Computed values

Compound  Symmetry  Case  Method  Remark  Formation energy [eV]
Ruddlesden–Popper Sr₃Ti₂O₇  I4/mmm, tetragonal  neutral O vacancy (site 3 of 3), 48 atoms per supercell, pure elements as reference  SevenNet-0 (machine-learned potential)  -  4.5
MnNiTi₂O₆  R3, rhombohedral  neutral Ti-on-Mn antisite, 40 atoms per supercell, pure elements as reference  rev-vdW-DF2  doubtful: it includes the strain energy of another functional's geometry  -3.2
AlB2-type MgB2  P6/mmm  neutral B vacancy, 24-atom cell, B-rich  MACE-MPA-0 (machine-learned potential)  -  2.1
SnSSe  I4₁md, tetragonal  neutral interstitial H atom, 24 atoms per supercell, pure elements as reference  DFT (PBEsol)  -  0.2
CuIn₂O₄  Fd3̄m, cubic  neutral interstitial O, 28 atoms per supercell, pure elements as reference  DFT-LDA  doubtful: it includes the strain energy of another functional's geometry  0.3
CdIn₂Se₄  P4̄2m, tetragonal  neutral Cd vacancy, 28 atoms per supercell, pure elements as reference  DFT (PBE)  -  2.7
In2GaAl2P5  Cm  neutral In interstitial, 30-atom cell, from the pure elements  DFT (PBEsol)  -  3.5
Zr₂CS MAX phase  P6₃/mmc, hexagonal  neutral S vacancy, 32 atoms per supercell, pure elements as reference  r2SCAN meta-GGA  -  4.5